Simulation summary

formula, space group, case, theory, atomic volume [Å^3/atom]
InAlPSb, Pmm2, -, LDA, 26.5
cubic Cu₂Na, Fd3̄m, -, PET-MAD-S 1.6 (machine-learned potential), 15.2
rhombohedral LiKCsSb, R3m, -, SCAN+rVV10, 40.2
BaFeRhP2, I-4m2, +1% uniaxial strain along [001], r2SCAN, 19.0
trigonal SnGe₅, P3m1, -, PET-OMat-S (machine-learned potential), 26.0
4H-tin disulfide, -, -, r²SCAN+D3(BJ)-ATM, 23.3
tetragonal SnHgAgCuS₄, I4̄, ε_biax = +1.5% in the (001) plane, r2SCAN, 23.1
orthorhombic MgLi₂Cl₂Br₂, Cmmm, -, PBEsol+D3(BJ), 19.9
tetragonal In₂ZnGeN₄, I4̄2m, -, vdW-DF2, 14.7
orthorhombic CdZnBaO₃, Imm2, -, r2SCAN, 14.7
BaGaAlSe4, P4/nbm, +1.5% biaxial strain in the (001) plane, optPBE-vdW, 30.6
trigonal Al₂Ga₂AsSb₃, P3m1, -, PET-OMat-S (machine-learned potential), 28.7